DFT results

crystal  symmetry  theory  result
Ni-Rh-Pt compound Ni2RhPt9  P4/mmm  r2SCAN  nearest-neighbour Ni–Pt distance 2.72 Å; first-neighbor distance r(Pt–Pt) 2.72 Å; nearest-neighbour Rh–Pt distance 2.74 Å
zirconium copper aluminum germanide (Zr3CuAl3Ge2)  P-62m  r2SCAN  formation energy per atom -0.65 eV/atom
C12H16Cl3Cu3N4  P-1  r²SCAN+rVV10 shifted to the HSE06 gap  computed optical absorption onset relative to Eg 0.01 eV; E_onset (direct absorption, α = 10/μm) 2.88 eV; direct absorption coefficient at 589 nm 0.00 per μm; limiting efficiency of a 0.5-micrometre-thick solar cell based on the direct absorption spectrum 11.9 %
C14H8Mn2N12W  P-1  r²SCAN+rVV10  electric field gradient (EFG) Vzz at tungsten nuclei 19.7 ×10²¹ V/m²; electric field gradient asymmetry η at the tungsten nucleus 0.62